DFT results

Within HSE06 ΔSCF on r2SCAN geometries, the H–Y complex (Hᵢ–Y_Ca) in alpha-calcium fluoride (charge 0, atom: Y with 1 H at 2.21 Å and 8 F at 2.28 to 2.40 Å, part of the defect) (remark: such values missed their lab check, which had only other elements) is found to have an Y 3d BE shift referenced to the yttrium-on-calcium defect with charge +1 of -1.31 eV.